When an O atom (neighbours Zn at 1.88 Å (which has 4 O), Zn at 2.04 Å (4 O), In at 2.24 Å (6 O), In at 2.30 Å (5 O); 2.37 Å from the defect) at interstitial H (charge -1; as H on metal; nearest metals Zn at 1.6 Å, In at 1.8 Å, Zn at 2.4 Å, Zn at 2.9 Å and Zn at 3.1 Å) in amorphous In-Zn oxide (In:Zn = 1:2) is calculated with LAK on r2SCAN geometries (remark: such values missed their lab check; a learned potential made the glass; usually not the lowest form at this charge), the C_Q(¹⁷O) is 3.37 MHz and the ηQ is 0.51.
When an O atom (bonded to 1 In and 4 Zn; 2.87 Å from the defect) at interstitial H (charge +1; as a hydroxyl; nearest metals Zn at 2.2 Å, Zn at 2.3 Å, Zn at 2.5 Å, Zn at 2.8 Å and Zn at 2.9 Å) in amorphous In-Zn oxide (In:Zn = 1:5) is calculated with LAK on r2SCAN geometries (remark: such values missed their lab check; a learned potential made the glass), the C_Q(¹⁷O) is -2.45 MHz.
We ran r2SCAN on an O atom (bonded to 3 In and 1 Zn; 3.36 Å from the defect) at an O vacancy (charge +2; the missing O was bonded to 2 In and 1 Ga; nearest metals Ga at 2.1 Å, In at 2.2 Å, In at 2.3 Å, In at 3.1 Å and Zn at 3.4 Å) in amorphous oxide with a metal composition of In:Ga:Zn = 3:1:1 (remark: such values missed their lab check; a learned potential made the glass; the sign means little, as η is near 1) and found that its C_Q(¹⁷O) is -3.15 MHz and its ηQ is 0.96.
We ran LAK on r2SCAN geometries on an O atom (bonded to 2 In and 2 Ga; 2.86 Å from the defect) at an O vacancy (charge +2; the missing O was bonded to 1 In, 1 Ga and 1 Zn; nearest metals Ga at 2.4 Å, Zn at 2.6 Å, In at 2.6 Å, Ga at 2.8 Å and Ga at 2.9 Å) in amorphous oxide with a metal composition of In:Ga:Zn = 1:4:1 (remark: such values missed their lab check; a learned potential made the glass; the sign means little, as η is near 1) and found that its C_Q(¹⁷O) is 1.95 MHz.
When an O atom (bonded to 1 In and 3 Zn; 3.11 Å from the defect) at interstitial H (charge +1; as a hydroxyl; nearest metals Zn at 2.4 Å, Zn at 2.4 Å, Zn at 2.6 Å, Zn at 2.6 Å and In at 2.6 Å) in amorphous In-Zn oxide (In:Zn = 1:3) is calculated with HSE06 on r2SCAN geometries (remark: such values missed their lab check; a learned potential made the glass), the C_Q(¹⁷O) is -1.74 MHz.
When an O atom (bonded to 3 In and 1 Ga; 3.08 Å from the defect) at an O vacancy with one H 2.2 Å away (charge -1; as H on metal; the missing O was bonded to 1 In, 1 Ga and 2 Zn; the metals nearest to the vacant site are Ga at 1.7 Å, Zn at 1.8 Å, Zn at 2.3 Å, In at 2.4 Å and Zn at 2.9 Å) in melt-quenched amorphous InGaZnO₄ (quench rate 3 K/ps) is calculated with LAK on r2SCAN geometries (remark: such values missed their lab check; a learned potential made the glass; metals trap two of the electrons, and in HSE06 such forms are almost never as stable as charge +1), the C_Q(¹⁷O) is -1.53 MHz.
We ran r2SCAN on an O atom (bonded to 4 In at 2.08 to 2.43 Å) in amorphous oxide with a metal composition of In:Ga:Zn = 2:3:1 (pristine structure from quench run 5) (remark: such values missed their lab check; a learned potential made the glass) and found that its C_Q(¹⁷O) is 2.81 MHz and its ηQ is 0.73.
We ran r2SCAN on an O atom (bonded to 2 Ga and 1 Zn; 3.70 Å from the defect) at interstitial H (charge -1; as a hydroxyl; nearest metals Ga at 2.4 Å, Zn at 2.5 Å, Zn at 2.5 Å, Ga at 2.6 Å and Ga at 2.7 Å) in a-Ga-Zn-O (cation ratio Ga:Zn = 5:1) (remark: such values missed their lab check; a learned potential made the glass; metals trap two of the electrons; includes a lasting rearrangement of the glass) and found that its C_Q(¹⁷O) is 5.10 MHz and its ηQ is 0.51.
When an O atom (bonded to 3 In at 2.03 to 2.06 Å) in amorphous-phase In₂O₃ (pristine structure from quench run 6) is calculated with r2SCAN (remark: such values missed their lab check; a learned potential made the glass), the C_Q(¹⁷O) is 4.63 MHz and the ηQ is 0.12.
When an O atom (bonded to 2 In and 2 Zn; to 2 In and 1 Zn without the defect; 2.60 Å from the defect) at interstitial H (charge +1; as a hydroxyl; nearest metals Zn at 2.2 Å, In at 2.5 Å, Zn at 2.5 Å, In at 2.5 Å and In at 2.6 Å) in amorphous In-Ga-Zn oxide (In:Ga:Zn = 5:1:6) is calculated with LAK on r2SCAN geometries (remark: such values missed their lab check; a learned potential made the glass), the C_Q(¹⁷O) is -2.18 MHz.
When an O atom (bonded to 3 In at 2.03 to 2.11 Å) in amorphous oxide with a metal composition of In:Ga:Zn = 3:2:1 (pristine structure from quench run 8) is calculated with HSE06 on r2SCAN geometries (remark: such values missed their lab check; a learned potential made the glass), the C_Q(¹⁷O) is 6.48 MHz.
We ran r2SCAN on an O atom (bonded to 3 Ga at 1.81 to 2.16 Å) in a-Ga-Zn-O (cation ratio Ga:Zn = 2:1) (pristine structure from quench run 8) (remark: such values missed their lab check; a learned potential made the glass) and found that its C_Q(¹⁷O) is 4.79 MHz and its ηQ is 0.60.
When an O atom (neighbours In at 2.05 Å (which has 5 O), In at 2.09 Å (6 O), In at 2.19 Å (6 O); 2.94 Å from the defect) at an O vacancy (charge 0; the missing O was bonded to 1 In, 2 Ga and 1 Zn; nearest metals Ga at 1.6 Å, Ga at 1.6 Å, In at 2.2 Å, Zn at 2.4 Å and In at 3.7 Å) in amorphous oxide with a metal composition of In:Ga:Zn = 2:1:1 is calculated with r2SCAN (remark: such values missed their lab check; a learned potential made the glass), the C_Q(¹⁷O) is 3.62 MHz and the ηQ is 0.78.
We ran HSE06 on r2SCAN geometries on an O atom (bonded to 3 Ga; 3.10 Å from the defect) at an O vacancy holding one H (charge -1; as H on metal; the missing O was bonded to 3 Ga; nearest metals Ga at 1.6 Å, Ga at 1.8 Å, Ga at 2.5 Å, Ga at 3.4 Å and Ga at 3.6 Å) in amorphous In-Ga oxide (In:Ga = 1:5) (remark: such values missed their lab check; a learned potential made the glass; metals trap two of the electrons, and in HSE06 such forms are almost never as stable as charge +1) and found that its C_Q(¹⁷O) is 6.31 MHz.
When an O atom (bonded to 4 Zn; 2.77 Å from the defect) at an O vacancy holding one H (charge -1; as H on metal; the missing O was bonded to 1 In and 2 Zn; nearest metals Zn at 1.2 Å, In at 1.8 Å, Zn at 2.0 Å, Zn at 3.2 Å and Zn at 3.3 Å) in amorphous oxide with a metal composition of In:Ga:Zn = 2:1:3 is calculated with r2SCAN (remark: such values missed their lab check; a learned potential made the glass; it may ionize in a larger cell; metals trap two of the electrons, and in HSE06 such forms are almost never as stable as charge +1), the C_Q(¹⁷O) is 2.07 MHz and the ηQ is 0.79.
When an O atom (bonded to 3 In and 1 Zn; 3.62 Å from the defect) at interstitial H (charge -1; as a hydroxyl; nearest metals Ga at 2.3 Å, In at 2.6 Å, In at 2.8 Å, In at 2.8 Å and Ga at 3.0 Å) in amorphous oxide with a metal composition of In:Ga:Zn = 3:1:2 is calculated with HSE06 on r2SCAN geometries (remark: such values missed their lab check; a learned potential made the glass; it may ionize in a larger cell; metals trap two of the electrons, and in HSE06 such forms are almost never as stable as charge +1; the sign means little, as η is near 1), the C_Q(¹⁷O) is -1.31 MHz.
When an O atom (bonded to 2 Ga and 1 Zn; 3.09 Å from the defect) at an O vacancy (charge 0; the missing O was bonded to 3 Ga; nearest metals Ga at 1.5 Å, Ga at 1.9 Å, Ga at 2.1 Å, Zn at 3.2 Å and Zn at 3.6 Å) in a-Ga-Zn-O (cation ratio Ga:Zn = 1:1) is calculated with r2SCAN (remark: such values missed their lab check; a learned potential made the glass; includes a lasting rearrangement of the glass), the C_Q(¹⁷O) is 5.68 MHz and the ηQ is 0.81.
When an O atom (bonded to 1 In, 1 Ga and 1 Zn at 1.83 to 2.13 Å) in amorphous In-Ga-Zn oxide (In:Ga:Zn = 1:2:1) (defect-free, quenched sample 6) is calculated with r2SCAN (remark: such values missed their lab check; a learned potential made the glass), the C_Q(¹⁷O) is 4.75 MHz and the ηQ is 0.85.
We ran r2SCAN on an O atom (bonded to 3 In and 1 Zn; 3.27 Å from the defect) at interstitial H (charge -1; as a hydroxyl; nearest metals In at 2.3 Å, Zn at 2.5 Å, In at 2.5 Å, In at 2.7 Å and Zn at 3.0 Å) in amorphous oxide with a metal composition of In:Ga:Zn = 5:1:3 (remark: such values missed their lab check; a learned potential made the glass; metals trap two of the electrons, and in HSE06 such forms are almost never as stable as charge +1; includes a lasting rearrangement of the glass) and found that its C_Q(¹⁷O) is -0.78 MHz and its ηQ is 0.44.
We ran LAK on r2SCAN geometries on an O atom (bonded to 2 In and 1 Ga; 2.69 Å from the defect) (the lower in coupling of 2 such) at an O vacancy holding two H (charge 0; as two H on metals; the missing O was bonded to 3 In and 1 Ga; nearest metals In at 1.9 Å, In at 2.1 Å, Ga at 2.4 Å, In at 2.5 Å and In at 3.9 Å) in amorphous In-Ga oxide (In:Ga = 1:1) (remark: such values missed their lab check; a learned potential made the glass) and found that its C_Q(¹⁷O) is 4.11 MHz.
When an O atom (bonded to 3 In and 1 Zn; 2.83 Å from the defect) at an O vacancy (charge 0; the missing O was bonded to 2 In and 2 Zn; nearest metals In at 1.4 Å, Zn at 1.7 Å, In at 2.6 Å, Zn at 2.7 Å and Zn at 3.0 Å) in amorphous In-Zn oxide (In:Zn = 1:1) is calculated with r2SCAN (remark: such values missed their lab check; a learned potential made the glass; it may ionize in a larger cell), the C_Q(¹⁷O) is -3.53 MHz and the ηQ is 0.51.
When an O atom (of a hydroxyl; neighbours Zn at 2.00 Å (which has 4 O), Zn at 2.05 Å (4 O), Zn at 2.06 Å (4 O); H at 0.980 Å; 0.98 Å from the defect) at interstitial H (charge -1; as a hydroxyl; nearest metals Zn at 2.3 Å, Zn at 2.4 Å, In at 2.4 Å, Zn at 2.5 Å and Ga at 3.3 Å) in amorphous oxide with a metal composition of In:Ga:Zn = 2:1:2 is calculated with HSE06 on r2SCAN geometries (remark: such values missed their lab check; a learned potential made the glass; it may ionize in a larger cell; metals trap two of the electrons, and in HSE06 such forms are almost never as stable as charge +1), the C_Q(¹⁷O) is -5.25 MHz and the ηQ is 0.31.
When an O atom (bonded to 4 In; 3.45 Å from the defect) at interstitial H (charge -1; as a hydroxyl; nearest metals In at 2.2 Å, In at 2.5 Å, Zn at 2.5 Å, In at 2.9 Å and Zn at 3.2 Å) in a-In-Zn-O (cation ratio In:Zn = 2:1) is calculated with LAK on r2SCAN geometries (remark: such values missed their lab check; a learned potential made the glass; it may ionize in a larger cell; metals trap two of the electrons, and in HSE06 such forms are almost never as stable as charge +1), the C_Q(¹⁷O) is 2.23 MHz.
When an O atom (bonded to 2 In and 1 Ga at 1.85 to 2.09 Å) in a-In-Ga-O (cation ratio In:Ga = 3:1) (pristine structure from quench run 7) is calculated with r2SCAN (remark: such values missed their lab check; a learned potential made the glass), the C_Q(¹⁷O) is -3.77 MHz and the ηQ is 0.84.
We ran r2SCAN on an O atom (bonded to 3 In and 1 Ga; 3.00 Å from the defect) at interstitial H (charge -1; as H on metal; nearest metals In at 1.8 Å, In at 1.9 Å, Ga at 2.6 Å, Ga at 3.0 Å and Ga at 3.1 Å) in a-In-Ga-O (cation ratio In:Ga = 1:2) (remark: such values missed their lab check; a learned potential made the glass; usually not the lowest form at this charge; includes a lasting rearrangement of the glass) and found that its C_Q(¹⁷O) is 3.15 MHz and its ηQ is 0.68.
We ran HSE06 on r2SCAN geometries on an O atom (bonded to 2 In and 2 Zn; 3.70 Å from the defect) at an O vacancy (charge +2; the missing O was bonded to 1 In, 1 Ga and 2 Zn; nearest metals Ga at 2.0 Å, Zn at 2.1 Å, Zn at 2.5 Å, In at 2.7 Å and Ga at 3.5 Å) in amorphous oxide with a metal composition of In:Ga:Zn = 1:3:2 (remark: such values missed their lab check; a learned potential made the glass; includes a lasting rearrangement of the glass) and found that its C_Q(¹⁷O) is -2.12 MHz.
When an O atom (of a hydroxyl; neighbours In at 2.18 Å (which has 5 O), In at 2.18 Å (6 O); H at 0.968 Å; 0.97 Å from the defect) at interstitial H (charge -1; as a hydroxyl; nearest metals In at 2.5 Å, In at 2.6 Å, In at 2.7 Å, Ga at 2.8 Å and Ga at 3.1 Å) in a-In-Ga-O (cation ratio In:Ga = 2:1) is calculated with LAK on r2SCAN geometries (remark: such values missed their lab check; a learned potential made the glass; metals trap two of the electrons, and in HSE06 such forms are almost never as stable as charge +1; includes a lasting rearrangement of the glass; the sign means little, as η is near 1), the C_Q(¹⁷O) is 6.80 MHz and the ηQ is 0.97.
When an O atom (bonded to 4 Zn at 1.87 to 2.05 Å) in a-Ga-Zn-O (cation ratio Ga:Zn = 1:5) (pristine structure from quench run 7) is calculated with HSE06 on r2SCAN geometries (remark: such values missed their lab check; a learned potential made the glass), the C_Q(¹⁷O) is 2.76 MHz.
We ran HSE06 on r2SCAN geometries on an O atom (bonded to 3 Ga at 1.85 to 1.89 Å) (the lower in coupling of 2 such) in amorphous Ga2O3 (defect-free, quenched sample 7) (remark: such values missed their lab check; a learned potential made the glass) and found that its C_Q(¹⁷O) is 5.74 MHz.
We ran r2SCAN on an O atom (bonded to 2 In and 1 Ga; 3.15 Å from the defect) at an O vacancy holding one H (charge +1; as H on metal; the missing O was bonded to 4 In; nearest metals In at 2.1 Å, In at 2.3 Å, In at 2.5 Å, In at 2.6 Å and Ga at 3.3 Å) in amorphous oxide with a metal composition of In:Ga:Zn = 4:1:1 (remark: such values missed their lab check; a learned potential made the glass) and found that its C_Q(¹⁷O) is 5.12 MHz and its ηQ is 0.31.
When an O atom (bonded to 2 Ga and 2 Zn; 2.53 Å from the defect) at an O vacancy (charge +2; the missing O was bonded to 1 Ga and 2 Zn; nearest metals Zn at 1.8 Å, Ga at 2.4 Å, Zn at 2.5 Å, Zn at 2.7 Å and Ga at 2.8 Å) in amorphous In-Ga-Zn oxide (In:Ga:Zn = 1:3:6) is calculated with LAK on r2SCAN geometries (remark: such values missed their lab check; a learned potential made the glass; includes a lasting rearrangement of the glass), the C_Q(¹⁷O) is 2.32 MHz.
When an O atom (bonded to 1 Ga and 3 Zn; 3.11 Å from the defect) at an O vacancy holding one H (charge +1; as H on metal; the missing O was bonded to 1 Ga and 3 Zn; nearest metals Zn at 1.7 Å, Zn at 2.3 Å, Zn at 2.5 Å, Zn at 2.6 Å and Ga at 3.3 Å) in a-Ga-Zn-O (cation ratio Ga:Zn = 1:2) is calculated with HSE06 on r2SCAN geometries (remark: such values missed their lab check; a learned potential made the glass; includes a lasting rearrangement of the glass), the C_Q(¹⁷O) is 3.36 MHz.